Calculated properties

The (10-1) surface plane of UZr3C4 [P2/c] was studied in r2SCAN (remark: on (10−1), N next to U, H to C), where its adsorption energy ΔE_ads of NH3 dissociated into neighboring fragments, calculated with r2SCAN equals -0.77 eV.